DFT results

Within r2SCAN meta-GGA, a (100)-oriented slab of InMgPt (around 14 angstroms thick, outermost indium swapped out for gallium) is found to have a WF of 3.9 eV.

Within HSEsol, La₄Mg₃Y [P4/mmm] is found to have a theoretical band gap of 0.0 eV.

Zr5Ti3Se8 [Cm] was studied in r2SCAN meta-GGA, where its formation energy equals -1.4 eV atom⁻¹.

Within PET-OMAD-S (machine-learned potential), ordered Sn₀.₄Si₀.₂Ge₀.₄ [C2/m] (remark: without LO-TO splitting) is found to have a highest-frequency Γ mode without LO–TO splitting of 223 cm-1.

Within HSE06 hybrid DFT, Cd₄MgSeTe₄ [Cm] is found to have a theoretical max. energy gap near EF of 1.711 eV and a theoretical occupied-unoccupied gap of 1.711 eV.

The (100) surface of RbCuO2 [Cmcm] (12.1 Å film) was studied in r2SCAN meta-GGA, where its specific surface energy equals 0.3 J m-2.

HfZr7Pt2Cu2 [Cm] was studied in r2SCAN meta-GGA, where its mass density equals 9.405 g cm⁻³, its average nearest-neighbor distance ⟨dNN⟩ equals 2.842 angstrom, its lattice constant a equals 9.231 angstrom, its lattice constant b equals 9.242 angstrom, its lattice parameter c equals 5.983 angstrom and its lattice angle β of the conventional cell equals 112.6 degrees.

Within MACE-MPA-0 (machine-learned potential), vanadium-site W (W(V)) in vanadium monoselenide [Cmcm] (sublattice concentration 1/16) (remark: doubtful) is found to have a substitution energy E_sub of 0.9 eV.

As-site Bi (Bi(As)) (site 5 of 7) in As₇Ga₆In [Cm] (sublattice concentration 1/21) was studied in r²SCAN+SOC (remark: doubtful: it includes the strain energy of another functional's geometry), where its substitution energy E_sub equals 1.3 eV.

Within PET-OMat-S (machine-learned potential), a (1 0 0)-oriented surface of GdKO₃Pd [C2/m] (12.5 Å thick layer) is found to have a specific surface energy of 0.6 J m-2.

W-site vanadium in C₄Ti₃W [I4/mmm] (sublattice concentration 1/4) was studied in GGA-PBEsol, where its substitution energy E_sub equals -0.4 eV.

A (1 0 1)-oriented surface of Al₅Co₂CuRu₂ [P4/mmm] (11.6 Å thick layer) was studied in HISS (remark: doubtful: it includes the strain energy of another functional's geometry), where its specific surface energy equals 2.0 J m-2.

Within GGA-PBEsol, a (1 1 0)-oriented surface of Ag₄RuY₅ [P4/mmm] (9.9 Å thick layer) is found to have an electronic DOS in a window of about ±0.2 eV centered on the Fermi energy of 0.854 states/eV per atom.

Within WC, the (110) surface of MgIrRhAl [F-43m] (10.7 Å film) (remark: doubtful: it includes the strain energy of another functional's geometry) is found to have a specific surface energy of 2.1 J m-2.

Hg-site Sb (Sb(Hg)) in HgMgS₃Zn [C2] (sublattice concentration 1/5) was studied in r2SCAN meta-GGA, where its lattice constant a equals 5.610 angstrom, its lattice constant b equals 17.56 angstrom, its lattice parameter c equals 3.966 angstrom, its mean dopant-site bond length (CN = 4) equals 2.770 angstrom and its change in average atomic volume equals 1.726 %.

Within r2SCAN meta-GGA, Ti7WCu8 [Amm2] is found to have a lattice constant a of 3.129 angstrom, a lattice constant b of 6.150 angstrom and a lattice parameter c of 23.34 angstrom.